Calculated properties

compound; symmetry; system; method; mean outward shift of the defect site's first shell of neighbours [Å]; largest shift of a host atom [Å]
tetragonal ScTaGe2Te2; #99; neutral Te_Ge, 24-atom cell; GGA-PBEsol; 0.091; 0.172